- tetragonal gadolinium pyrogermanate [P4<sub>1</sub>2<sub>1</sub>2]: r2SCAN meta-GGA field gradient Vzz (Gd) 13.9 ×10²¹ V/m², field gradient's asymmetry (Gd) 0.96, quadrupole coupling size (Gd) 427 MHz, highest NQR line (Gd) 244 MHz, field gradient Vzz (Ge) -7.99 ×10²¹ V/m², field gradient's asymmetry (Ge) 0.58
- orthorhombic Sr<sub>2</sub>PtIrN<sub>2</sub> [Pmmm]: r2SCAN meta-GGA field gradient Vzz (Sr) -4.23 ×10²¹ V/m², field gradient's asymmetry (Sr) 0.26, quadrupole coupling size (Sr) 31.2 MHz, highest NQR line (Sr) 5.17 MHz
- cubic LaAg<sub>4</sub>Zn [F-43m]: r2SCAN meta-GGA field gradient Vzz (La) 0.00 ×10²¹ V/m², field gradient Vzz (Ag) -9.56 ×10²¹ V/m², field gradient's asymmetry (Ag) 0.00, field gradient Vzz (Zn) 0.00 ×10²¹ V/m²
- orthorhombic MgRh<sub>6</sub>Ga<sub>5</sub> [Immm]: r2SCAN meta-GGA field gradient Vzz (Mg) 0.09 ×10²¹ V/m², field gradient's asymmetry (Mg) 0.94, quadrupole coupling size (Mg) 0.437 MHz, highest NQR line (Mg) 0.117 MHz